Simulation summary

trigonal AlSiAsSe (P-3m1, #164) / HSE06+D3 / calculated E_gap 0.80 eV
tetragonal RuLaSi (P4/nmm, #129), (0 0 1) face / r2SCAN meta-GGA / surface energy 0.42 J m⁻²
monoclinic In2MgO2Cl4 (C2/m, #12), gap: HSE06, wavelength: 589, thickness: 500 / an independent-particle absorption spectrum (r2SCAN, shifted to HSE06's gap) / V_d 35.8
alpha-CdSO4 / r2SCAN+rVV10 / E_ST(h⁺) 0.82 eV / self-trapped hole level depth 2.14 eV
TiC/AlN (14 ML)/GaN at +0% strain / PBE (remark: planes in order from the GaN) / 2DEG density 16.8 10¹²/cm² / barrier height (mean) 2.05 eV / minimum rumpling of a nitride plane 0.58 angstrom / two-dimensional electron gas (2DEG) depth 12.7 angstrom / subband spacing 0.327 eV
hexagonal Ni4AcB (P6/mmm, #191) / r2SCAN meta-GGA / volume 13.4 Å3/atom
tetragonal ZnPt2 (I4/mmm, #139) / DFT (PBE) / formation energy per atom -0.38 eV per atom
PdAl3 (Cmcm) / r2SCAN meta-GGA / total magnetic moment per atom 0.00 μB per atom
BaCuB2O5 (C2) / r2SCAN meta-GGA / volumetric mass density 4.24 g cm⁻³ / energy relative to competing phases 15 meV atom⁻¹ / E_coh per atom 6.02 eV per atom
monoclinic SbO5P (C2/c, #15), (1 1 0) face, against: SiC / r2SCAN+rVV10 / semilocal ionisation potential IP = E_vac − E_V 11.20 eV / EA (semi-local DFT) 7.43 eV
Si: silicon with 1 B and 1 Si added, structure 129b9d / PBEsol / ΔE vs. initial structure -0.39 eV
hexagonal Rh2La2Br (P63/mmc, #194) / r2SCAN+rVV10 / total magnetic moment per atom 0.00 μB per atom
orthorhombic CuAsSe2 (Pnma, #62) / r2SCAN+rVV10 / total magnetic moment per atom 0.00 μB per atom
CuAlO2 with 50% CuGaO2, doped with 10^19.9 cm⁻³ Mg, grown at 1100 °C with anion share 0.6 and copper share 1 and 10^−2 bar of hydrogen, annealed at 600 °C / r2SCAN (remark: hydrogen from H2 or its compound with the anion, whichever gives it the lower chemical potential) / log10 hole carrier concentration (cm-3) 19.72 / acceptor binding energy 0.497 eV / compensating charge density (log10 of the value in cm⁻³) 14.68
Pt/Rh(111) under +0.5% strain at 180 °C and 100 Pa / PBE (remark: counted from water less hydrogen) / ΔE_O 1.88 eV
orthorhombic GaIrBa2 (Pmmn, #59), (0 0 1) face / r2SCAN meta-GGA / surface energy 0.27 J m⁻²